Calculated properties

monoclinic CaAg(SeO3)2 (space group C2/c, No. 15) / r²SCAN / compression modulus: 43 GPa
monoclinic MgAg2Zn2 (space group C2/m, No. 12) / r²SCAN / compression modulus: 85 GPa
RbMnSe2 (space group I-4m2) / r2SCAN+rVV10 / compression modulus: 33 GPa
monoclinic MnTaS4 (space group P2/m, No. 10) / r2SCAN+rVV10 / compression modulus: 36 GPa
orthorhombic CdP2 (cadmium diphosphide) (space group Pna21, No. 33) / r²SCAN / compression modulus: 62 GPa
tetragonal ScMg2Cu (space group I4/mmm, No. 139) / r²SCAN / compression modulus: 58 GPa
orthorhombic CaAg10Zn2 (space group Fmmm, No. 69) / r²SCAN / compression modulus: 89 GPa
BaDy2PdO5 (space group P4/mbm) / r²SCAN / compression modulus: 150 GPa
cubic NbRuAs (space group F-43m, No. 216) / r²SCAN / compression modulus: 198 GPa
orthorhombic Ba2Cu5Al5 (space group Amm2, No. 38) / r²SCAN / compression modulus: 70 GPa
orthorhombic CaGa2S4 (calcium thiogallate) (space group Cccm, No. 66) / r²SCAN / compression modulus: 44 GPa
FeNi2Cu (space group I4/mmm) / r²SCAN / compression modulus: 197 GPa
rhombohedral La2Ge2Se (space group R-3m, No. 166) / r2SCAN+rVV10 / compression modulus: 70 GPa
monoclinic Sr3Ag2Sn4 (space group C2/m, No. 12) / r²SCAN / compression modulus: 44 GPa
monoclinic CrAl3 (space group C2/m, No. 12) / r²SCAN / compression modulus: 97 GPa
PuH2Cl (space group R-3m) / r2SCAN+rVV10 / compression modulus: 38 GPa
hexagonal Rb3Ti3P7S25 (space group P63, No. 173) / r2SCAN+rVV10 / compression modulus: 16 GPa
SrAg2GeSi (space group I4mm) / r²SCAN / compression modulus: 73 GPa
CoFeSbO6 (space group P-31c) / r2SCAN+U / compression modulus: 197 GPa
tetragonal NbRhIr2 (space group P4/mmm, No. 123) / r²SCAN / compression modulus: 317 GPa
cubic HfVFe4 (space group F-43m, No. 216) / r²SCAN / compression modulus: 149 GPa
tetragonal Cd4BeTe5 (space group I-4, No. 82) / r2SCAN+rVV10 / compression modulus: 46 GPa
Na2Cu5Si4O14 (space group P-1) / r²SCAN / compression modulus: 62 GPa
tetragonal MgZr2Cu2 (space group P42/mnm, No. 136) / r²SCAN / compression modulus: 106 GPa